Relaxed structures from a DFT study of randomly placed Al vacancies in CoAl (Pm-3m); 2.8 per 100 lattice sites, or 6% of the Al sites, begun with parallel moments

They can include metastable forms, forms that only their symmetry keeps from distorting, and reference structures, such as a clean host or a free molecule. Many lattices were held, and may come from another functional. Learned potentials proposed many of the starting structures, and made any amorphous part.

A periodic cell (100 Al and 106 Co atoms, net moment 0.3 μB), relaxed in PBEsol with the lattice free:
206
Lattice="0.0009 -11.2528 5.6245 2.811 -5.6228 -11.2414 14.0471 2.8103 2.8089" pbc="T T T"
Al 4.228 -7.033 -9.798
Al 9.827 -4.227 -9.832
Co 2.834 -11.242 -8.41
Co 2.84 -8.421 -8.404
Co 5.632 -8.409 -8.418
Co 2.83 -5.64 -8.416
Co 5.613 -5.648 -8.416
Co 8.457 -5.612 -8.399
Co 11.206 -5.607 -8.393
Al 4.243 -12.637 -7
Al 4.276 -9.756 -6.969
Al 7.02 -9.828 -6.976
Al 9.794 -9.819 -6.978
Al 7.013 -7.021 -6.994
Al 9.798 -7.016 -6.986
Al 12.629 -7.013 -7.019
Al 4.229 -4.281 -7.001
Al 7.048 -4.244 -7.011
Al 12.604 -4.216 -7.019
Al 15.47 -4.221 -7.014
Co 2.818 -14.072 -5.618
Co 5.624 -14.09 -5.613
Co 5.653 -11.255 -5.589
Co 2.824 -11.248 -5.617
Co 8.407 -11.245 -5.591
Co 11.234 -11.244 -5.611
Co 2.82 -8.417 -5.618
Co 11.245 -8.437 -5.607
Co 14.056 -8.428 -5.613
Co 5.621 -5.678 -5.622
Co 2.802 -5.622 -5.609
Co 8.427 -5.624 -5.619
Co 11.223 -5.609 -5.628
Co 14.054 -5.614 -5.615
Co 2.814 -2.821 -5.617
Co 5.622 -2.807 -5.629
Co 8.436 -2.821 -5.639
Co 11.21 -2.819 -5.632
Co 14.05 -2.816 -5.626
Co 5.751 -8.4 -5.494
Co 8.344 -8.433 -5.532
Al 4.231 -7.023 -4.253
Al 9.813 -4.226 -4.255
Al 4.225 -15.492 -4.198
Al 7.037 -15.495 -4.194
Al 4.236 -12.658 -4.209
Al 7.056 -12.682 -4.208
Al 9.817 -12.678 -4.209
Al 12.608 -12.693 -4.21
Al 4.263 -9.829 -4.224
Al 9.785 -9.838 -4.214
Al 12.638 -9.847 -4.212
Al 15.462 -9.843 -4.211
Al 9.787 -7.019 -4.224
Al 12.626 -7.009 -4.227
Al 15.477 -7.013 -4.208
Al 7.014 -4.269 -4.249
Al 4.198 -4.238 -4.234
Al 12.638 -4.202 -4.213
Al 15.496 -4.206 -4.202
Al 9.807 -1.4 -4.219
Al 12.629 -1.42 -4.224
Al 15.468 -1.421 -4.176
Co 5.698 -8.43 -2.899
Co 8.355 -8.43 -2.888
Co 2.82 -14.069 -2.808
Co 5.618 -14.084 -2.801
Co 8.448 -14.107 -2.779
Co 11.211 -14.087 -2.782
Co 14.057 -14.077 -2.809
Co 5.648 -11.253 -2.838
Co 14.049 -11.264 -2.811
Co 2.814 -11.246 -2.815
Co 8.41 -11.246 -2.832
Co 11.233 -11.245 -2.81
Co 2.804 -8.437 -2.821
Co 11.242 -8.432 -2.819
Co 14.052 -8.435 -2.813
Co 2.799 -5.614 -2.832
Co 5.642 -5.64 -2.842
Co 8.406 -5.628 -2.828
Co 11.23 -5.622 -2.805
Co 14.041 -5.624 -2.812
Co 2.811 -2.829 -2.838
Co 5.632 -2.819 -2.827
Co 8.416 -2.816 -2.812
Co 11.214 -2.81 -2.804
Co 14.047 -2.802 -2.805
Al 7.022 -9.837 -1.456
Al 4.238 -7.035 -1.46
Al 7.02 -7.033 -1.451
Al 4.227 -12.66 -1.408
Al 7.034 -12.665 -1.418
Al 9.811 -12.675 -1.415
Al 12.626 -12.674 -1.405
Al 15.472 -12.68 -1.386
Al 1.415 -9.839 -1.412
Al 4.256 -9.822 -1.449
Al 9.792 -9.825 -1.443
Al 12.638 -9.847 -1.407
Al 15.461 -9.85 -1.405
Al 1.415 -7.016 -1.42
Al 9.791 -7.05 -1.439
Al 12.635 -7.029 -1.409
Al 15.473 -7.014 -1.421
Al 1.419 -4.22 -1.447
Al 4.224 -4.237 -1.437
Al 7.017 -4.231 -1.422
Al 9.807 -4.233 -1.421
Al 12.64 -4.207 -1.407
Al 15.459 -4.178 -1.418
Al 1.416 -1.424 -1.423
Al 4.219 -1.415 -1.426
Al 7.017 -1.376 -1.413
Al 9.81 -1.397 -1.406
Al 12.671 -1.41 -1.412
Co 14.051 -11.263 -0.007
Co 2.823 -11.237 -0.009
Co 5.628 -11.24 -0.011
Co 8.421 -11.231 -0.01
Co 11.223 -11.24 -0.006
Co 2.826 -8.43 -0.01
Co 5.629 -8.433 -0.001
Co 8.411 -8.437 0.004
Co 11.224 -8.439 -0.003
Co 14.049 -8.441 -0.004
Co 2.823 -5.624 0.004
Co 5.617 -5.632 0.005
Co 8.418 -5.633 0.011
Co 11.221 -5.629 0.002
Co 14.046 -5.629 -0.006
Co 2.82 -2.814 -0.005
Co 5.619 -2.823 -0.008
Co 8.414 -2.818 0.002
Co 11.216 -2.805 0.001
Co 14.057 -2.801 -0.016
Co 0.009 -0.013 -0.012
Co 2.809 -0.014 -0.013
Co 5.634 0.009 -0.025
Co 8.398 0.017 -0.019
Co 11.23 -0.002 -0.005
Co 14.065 -0.02 -0.024
Al 1.417 -12.7 1.396
Al 4.228 -12.655 1.407
Al 7.036 -12.665 1.392
Al 12.652 -9.864 1.413
Al 15.463 -9.86 1.412
Al 1.416 -9.844 1.399
Al 4.234 -9.841 1.408
Al 7.02 -9.844 1.436
Al 9.813 -9.843 1.415
Al 1.418 -7.025 1.411
Al 4.232 -7.041 1.422
Al 7.017 -7.04 1.423
Al 9.808 -7.046 1.424
Al 12.639 -7.033 1.403
Al 1.423 -4.204 1.425
Al 4.208 -4.204 1.425
Al 7.015 -4.218 1.415
Al 9.821 -4.215 1.412
Al 12.65 -4.202 1.391
Al 4.241 -1.38 1.416
Al 7.014 -1.388 1.412
Al 9.793 -1.375 1.412
Al 12.651 -1.404 1.394
Al 9.804 1.4 1.41
Al 12.659 1.386 1.387
Co 11.231 -11.254 2.814
Co 14.06 -11.272 2.814
Co 2.809 -11.248 2.801
Co 5.634 -11.244 2.815
Co 8.406 -11.237 2.822
Co 5.633 -8.453 2.834
Co 2.811 -8.441 2.818
Co 8.404 -8.449 2.836
Co 11.242 -8.444 2.816
Co 14.055 -8.435 2.807
Co 2.818 -5.623 2.826
Co 5.617 -5.615 2.825
Co 8.414 -5.616 2.832
Co 11.236 -5.623 2.815
Co 14.051 -5.618 2.808
Co 5.62 -2.813 2.813
Co 8.414 -2.813 2.829
Co 11.237 -2.801 2.815
Co 14.058 -2.804 2.818
Co 11.246 0.001 2.814
Co 14.064 -0.006 2.808
Al 1.416 -9.853 4.218
Al 4.253 -9.858 4.216
Al 12.652 -9.863 4.213
Al 9.789 -9.85 4.219
Al 7.003 -7.051 4.242
Al 4.229 -7.04 4.239
Al 9.814 -7.045 4.225
Al 12.645 -7.034 4.216
Al 9.828 -4.215 4.225
Al 12.65 -4.21 4.222
Al 12.666 -1.39 4.236
Co 5.636 -8.484 5.606
Co 8.402 -8.463 5.607
Co 11.241 -8.451 5.621
Co 14.058 -8.441 5.61
Co 11.237 -5.633 5.627
Co 14.056 -5.627 5.625
Al 12.645 -7.046 7.027

A periodic cell (100 Al and 106 Co atoms), relaxed in PBEsol with the lattice free:
206
Lattice="-2.8093 5.6199 -11.2412 2.8106 -11.2395 -5.6207 -14.0562 -2.8115 0.0016" pbc="T T T"
Al -12.687 -7.028 -15.448
Al -9.823 -7.025 -15.439
Al -7.021 -7.022 -15.415
Al -4.216 -7.006 -15.448
Al -7.018 -4.227 -15.442
Al -4.195 -4.228 -15.441
Co -2.788 -5.602 -14.072
Co -0.026 -5.599 -14.065
Co -14.064 -2.808 -14.051
Co -11.243 -8.415 -14.041
Co -8.409 -8.408 -14.024
Co -14.084 -5.649 -14.049
Co -11.249 -5.629 -14.041
Co -8.415 -5.632 -14.027
Co -5.629 -5.632 -14.036
Co -11.247 -2.818 -14.047
Co -8.427 -2.813 -14.037
Co -5.623 -2.819 -14.032
Co -2.799 -2.842 -14.045
Al -9.826 -9.853 -12.645
Al -12.667 -9.827 -12.649
Al -12.677 -7.041 -12.631
Al -9.805 -7.026 -12.638
Al -4.22 -7.006 -12.632
Al -1.411 -7.011 -12.618
Al -7.007 -4.277 -12.618
Al -4.198 -4.261 -12.607
Al -12.67 -4.233 -12.65
Al -9.831 -4.227 -12.633
Al -1.428 -4.248 -12.63
Al -15.462 -1.397 -12.641
Al -12.65 -1.402 -12.641
Al -9.837 -1.405 -12.639
Al -7.022 -1.412 -12.635
Al -4.203 -1.424 -12.647
Al -1.411 -1.419 -12.643
Al -7.026 1.412 -12.643
Al -4.217 1.408 -12.644
Co -8.421 -8.409 -11.258
Co -11.243 -8.425 -11.246
Co -5.626 -8.354 -11.248
Co -0.017 -8.406 -11.229
Co -2.811 -8.324 -11.166
Co -5.625 -5.683 -11.228
Co -2.805 -5.706 -11.151
Co -14.069 -5.619 -11.22
Co -11.257 -5.619 -11.233
Co -8.432 -5.632 -11.239
Co -0.014 -5.643 -11.211
Co -14.056 -2.803 -11.24
Co -11.247 -2.809 -11.239
Co -8.425 -2.806 -11.238
Co -5.62 -2.804 -11.236
Co -2.813 -2.805 -11.211
Co -14.049 0.008 -11.237
Co -11.24 0.001 -11.234
Co -8.428 0.002 -11.235
Co -5.625 0.004 -11.239
Co -2.814 0.006 -11.233
Co -14.042 2.814 -11.229
Co -11.23 2.81 -11.236
Co -8.434 2.815 -11.24
Co -5.622 2.812 -11.24
Co -2.816 2.812 -11.235
Al -12.659 -9.852 -9.855
Al -9.821 -9.838 -9.867
Al -7.011 -9.844 -9.885
Al -4.231 -9.78 -9.871
Al -7.019 -7.032 -9.862
Al -12.66 -7.042 -9.833
Al -9.831 -7.03 -9.842
Al -4.239 -4.268 -9.835
Al -1.415 -4.26 -9.831
Al -12.652 -4.205 -9.819
Al -9.828 -4.202 -9.816
Al -7.018 -4.231 -9.833
Al -15.457 -1.397 -9.817
Al -12.646 -1.398 -9.787
Al -9.829 -1.403 -9.805
Al -7.023 -1.404 -9.787
Al -4.23 -1.404 -9.817
Al -1.399 -1.389 -9.814
Al -15.46 1.409 -9.815
Al -12.628 1.411 -9.8
Al -9.827 1.39 -9.782
Al -7.041 1.417 -9.802
Al -4.236 1.403 -9.814
Al -4.22 4.262 -9.837
Co -5.624 -8.417 -8.455
Co -2.814 -8.355 -8.515
Co -0.01 -8.416 -8.471
Co -2.812 -5.706 -8.504
Co -0.006 -5.657 -8.453
Co -11.232 -11.246 -8.442
Co -8.426 -11.245 -8.435
Co -5.611 -11.245 -8.445
Co -11.236 -8.448 -8.435
Co -8.437 -8.446 -8.43
Co -5.621 -5.661 -8.446
Co -11.25 -5.631 -8.427
Co -8.44 -5.635 -8.421
Co -14.047 -2.786 -8.409
Co -11.259 -2.793 -8.409
Co -8.403 -2.8 -8.408
Co -5.629 -2.806 -8.418
Co -2.81 -2.804 -8.435
Co -0.005 -2.816 -8.428
Co -14.045 -0.004 -8.409
Co -11.253 -0.021 -8.395
Co -8.396 -0.015 -8.386
Co -5.643 0.004 -8.4
Co -2.821 0.014 -8.417
Co -8.436 2.845 -8.408
Co -5.617 2.833 -8.439
Co -2.829 2.813 -8.434
Al -4.198 -9.803 -7.07
Al -1.421 -9.805 -7.061
Al -4.213 -7.036 -7.069
Al -1.399 -7.047 -7.056
Al -4.205 -4.251 -7.064
Al -1.425 -4.259 -7.063
Al -9.845 -12.645 -7.022
Al -9.848 -9.857 -7.016
Al -7.01 -9.831 -7.045
Al 1.389 -9.82 -7.017
Al -12.667 -7.05 -7.043
Al -9.842 -7.04 -7.027
Al -7.022 -7.036 -7.038
Al 1.395 -7.047 -7.031
Al -12.654 -4.182 -7.03
Al -9.836 -4.203 -7.03
Al -7.009 -4.208 -7.043
Al -9.826 -1.404 -7.027
Al -4.257 -1.404 -7.03
Al -1.406 -1.396 -7.032
Al -9.812 1.446 -7.008
Al -7.014 1.438 -6.993
Al -4.249 1.44 -6.993
Al -1.393 1.429 -7.016
Co -11.262 -2.79 -5.651
Co -8.402 -2.801 -5.653
Co -11.251 -0.023 -5.656
Co -8.395 -0.026 -5.657
Co -11.262 -11.262 -5.607
Co -8.422 -11.245 -5.613
Co -5.61 -11.237 -5.629
Co -2.82 -11.228 -5.634
Co 0.004 -11.212 -5.62
Co 2.794 -11.217 -5.609
Co 0.002 -8.455 -5.605
Co -11.253 -8.439 -5.616
Co -8.432 -8.447 -5.614
Co -5.616 -8.439 -5.614
Co -2.817 -8.432 -5.608
Co -11.251 -5.629 -5.629
Co -8.431 -5.633 -5.625
Co -5.617 -5.639 -5.621
Co -2.81 -5.639 -5.612
Co -0.005 -5.63 -5.616
Co -14.047 -2.791 -5.646
Co -5.628 -2.812 -5.65
Co -2.805 -2.819 -5.64
Co -0.003 -2.823 -5.637
Co -14.033 -0.009 -5.647
Co -5.645 -0.015 -5.638
Co -2.82 0.002 -5.635
Al -9.839 -4.187 -4.251
Al -12.645 -1.4 -4.265
Al -7.023 -1.405 -4.265
Al -9.855 -9.857 -4.208
Al -7.012 -9.854 -4.197
Al 1.397 -7.077 -4.212
Al -12.655 -7.03 -4.219
Al -9.843 -7.027 -4.217
Al -7.025 -7.034 -4.213
Al -4.214 -7.034 -4.211
Al -1.397 -7.047 -4.21
Al -12.652 -4.2 -4.235
Al -7.025 -4.209 -4.235
Al -4.225 -4.207 -4.237
Al -1.408 -4.217 -4.225
Al -9.829 -1.401 -4.248
Al -4.225 -1.401 -4.239
Al -1.397 -1.388 -4.241
Al -4.239 1.437 -4.239
Al -1.406 1.418 -4.235
Co -11.247 -5.607 -2.816
Co -8.436 -5.616 -2.817
Co -5.62 -5.619 -2.81
Co -2.81 -5.62 -2.807
Co 0.001 -5.616 -2.808
Co -14.056 -2.8 -2.819
Co -11.244 -2.804 -2.812
Co -8.427 -2.81 -2.815
Co -5.62 -2.809 -2.812
Co -2.81 -2.804 -2.82
Co -0.001 -2.799 -2.815
Co -5.627 -0.007 -2.83
Co -2.816 0.004 -2.835
Al -12.662 -4.196 -1.389
Al -9.837 -4.208 -1.402
Al -7.025 -4.214 -1.399
Al -9.83 -1.404 -1.408
Al -7.022 -1.399 -1.411
Al -4.208 -1.383 -1.401
Al -1.41 -1.384 -1.402

A periodic cell (100 Al and 106 Co atoms), relaxed in PBEsol with the lattice free:
206
Lattice="-0.0012 -5.6209 11.2447 -8.4198 8.4295 5.6224 -11.2256 -8.4301 -2.8093" pbc="T T T"
Al -12.624 -7.025 -1.411
Al -9.798 -7.006 -1.423
Co -11.221 -8.431 -0.012
Co -14.028 -5.625 -0.001
Co -11.22 -5.614 -0.012
Co -8.408 -5.609 -0.01
Co -8.403 -2.82 -0.014
Co -5.639 -2.819 -0.011
Al -12.616 -7.033 1.415
Al -9.82 -7.021 1.409
Al -15.424 -4.22 1.41
Al -12.617 -4.215 1.407
Al -9.81 -4.216 1.396
Al -7.023 -4.215 1.377
Al -4.232 -4.213 1.397
Al -12.631 -1.398 1.403
Al -9.81 -1.421 1.391
Al -7.022 -1.416 1.397
Al -4.23 -1.42 1.39
Al -1.407 -1.405 1.398
Al -4.21 1.4 1.399
Co -11.229 -11.22 2.836
Co -11.229 -8.436 2.825
Co -8.415 -8.425 2.817
Co -14.016 -5.619 2.814
Co -11.22 -5.614 2.816
Co -8.42 -5.617 2.827
Co -5.622 -5.61 2.825
Co -16.829 -2.823 2.811
Co -14.028 -2.818 2.816
Co -11.216 -2.809 2.815
Co -8.424 -2.815 2.826
Co -5.621 -2.812 2.831
Co -2.811 -2.807 2.808
Co -16.819 0.01 2.798
Co -14.045 0.005 2.806
Co -11.219 -0.001 2.804
Co -8.423 -0.006 2.81
Co -5.614 -0.005 2.817
Co -2.804 -0.008 2.801
Co -8.416 2.804 2.816
Co -5.607 2.801 2.814
Al -9.828 -7.038 4.25
Al -15.415 -4.23 4.237
Al -12.606 -4.213 4.247
Al -18.225 -1.39 4.202
Al -15.433 -1.395 4.21
Al -12.631 -1.393 4.217
Al -7.03 -1.408 4.237
Al -4.2 -1.406 4.234
Al -15.437 1.431 4.194
Al -12.645 1.407 4.216
Al -9.831 1.395 4.227
Al -7.026 1.387 4.235
Al -4.191 1.388 4.234
Al -12.723 4.21 4.18
Al -9.834 4.213 4.212
Al -7.011 4.209 4.219
Al -9.843 -9.817 4.266
Al -12.617 -7.055 4.251
Al -7.017 -7.02 4.262
Al -9.824 -4.237 4.268
Al -7.035 -4.211 4.256
Al -4.215 -4.213 4.251
Al -9.828 -1.407 4.262
Al -1.398 -1.403 4.258
Co -11.236 -11.233 5.622
Co -13.98 -8.429 5.628
Co -11.267 -8.431 5.637
Co -8.383 -8.411 5.646
Co -14.009 -5.627 5.634
Co -5.623 -5.627 5.644
Co -16.84 -2.811 5.623
Co -14.034 -2.799 5.628
Co -11.217 -2.787 5.647
Co -5.613 -2.79 5.644
Co -2.794 -2.797 5.641
Co -16.839 -0.002 5.626
Co -14.044 -0.001 5.63
Co -11.228 -0.003 5.634
Co -8.439 -0.007 5.641
Co -5.608 -0.003 5.638
Co -2.78 -0.007 5.633
Co -14.056 2.819 5.615
Co -11.234 2.824 5.616
Co -8.425 2.816 5.627
Co -5.607 2.801 5.629
Co -11.236 5.614 5.608
Co -8.415 5.621 5.617
Co -11.247 -5.648 5.654
Co -8.406 -5.65 5.66
Co -8.442 -2.79 5.654
Al -12.624 -9.812 7.001
Al -9.805 -9.827 7.029
Al -9.826 -7.056 7.03
Al -15.376 -7.039 7.015
Al -4.271 -7.042 7.042
Al -15.425 -4.224 7.032
Al -12.621 -4.24 7.033
Al -9.831 -4.205 7.034
Al -7.027 -4.237 7.031
Al -4.211 -4.213 7.034
Al -1.399 -4.175 7.032
Al -18.247 -1.399 7.045
Al -15.436 -1.402 7.033
Al -12.598 -1.4 7.033
Al -7.056 -1.401 7.034
Al -4.148 -1.388 7.047
Al -15.442 1.418 7.027
Al -12.643 1.415 7.021
Al -9.839 1.371 7.031
Al -7.029 1.396 7.033
Al -4.182 1.394 7.044
Al -9.832 4.216 7.027
Al -7.014 4.214 7.032
Co -11.232 -11.243 8.433
Co -8.363 -11.249 8.419
Co -14.015 -8.424 8.427
Co -11.252 -8.423 8.42
Co -8.355 -8.416 8.405
Co -5.679 -8.424 8.418
Co -11.246 -5.654 8.408
Co -16.842 -5.625 8.42
Co -14.02 -5.632 8.413
Co -8.402 -5.645 8.406
Co -5.634 -5.622 8.421
Co -2.805 -5.634 8.428
Co -16.833 -2.807 8.435
Co -14.037 -2.803 8.424
Co -11.223 -2.791 8.419
Co -8.443 -2.788 8.414
Co -5.614 -2.79 8.425
Co -2.79 -2.806 8.427
Co -14.043 0.006 8.431
Co -11.232 -0.005 8.429
Co -8.443 -0.007 8.424
Co -5.618 0.001 8.432
Co -11.234 2.822 8.438
Co -8.43 2.82 8.434
Co -5.62 2.804 8.438
Co -8.421 5.629 8.425
Al -12.618 -9.828 9.824
Al -9.752 -9.82 9.785
Al -15.42 -7.017 9.835
Al -12.636 -7.016 9.812
Al -9.812 -7.042 9.809
Al -7.023 -7.048 9.808
Al -4.244 -7.041 9.818
Al -12.624 -4.215 9.823
Al -9.829 -4.239 9.796
Al -7.037 -4.212 9.806
Al -4.216 -4.215 9.807
Al -1.398 -4.206 9.826
Al -9.836 -1.408 9.801
Al -7.03 -1.405 9.826
Al -4.188 -1.394 9.825
Al -12.636 1.395 9.846
Al -9.832 1.396 9.835
Al -7.028 1.394 9.829
Al -18.235 -4.201 9.854
Al -15.421 -4.229 9.857
Al -15.441 -1.404 9.859
Al -12.652 -1.408 9.858
Al -9.826 4.228 9.856
Al -7.03 4.229 9.855
Co -11.225 -8.434 11.238
Co -11.222 -5.624 11.245
Co -8.42 -5.617 11.24
Co -5.623 -5.613 11.239
Co -2.817 -5.626 11.232
Co -14.05 -2.835 11.248
Co -11.225 -2.817 11.249
Co -8.427 -2.812 11.243
Co -5.614 -2.81 11.235
Co -2.808 -2.82 11.242
Co -5.616 0.003 11.237
Co -14.029 -8.438 11.253
Co -16.821 -5.608 11.254
Co -14.036 -5.611 11.256
Co -16.808 -2.829 11.251
Co -14.052 0.013 11.257
Co -11.228 -0.006 11.259
Co -8.423 -0.004 11.253
Co -11.222 2.798 11.257
Co -8.422 2.803 11.251
Al -15.428 -6.987 12.649
Al -18.194 -4.188 12.649
Al -9.831 -4.221 12.644
Al -7.021 -4.219 12.646
Al -9.829 -1.412 12.647
Al -7.012 -1.409 12.646
Al -4.194 -1.396 12.633
Al -12.684 -4.208 12.659
Al -15.435 -1.416 12.66
Al -12.669 -1.413 12.659
Al -9.827 1.402 12.655
Al -7 1.417 12.66
Co -14.091 -2.832 14.042
Co -11.226 -2.813 14.057
Co -11.227 -0.011 14.056
Co -8.412 -0.005 14.058
Co -5.603 -0.011 14.057
Co -8.42 2.806 14.057
Al -9.827 1.402 15.457
Al -6.998 1.418 15.459
Co -8.42 2.813 16.855
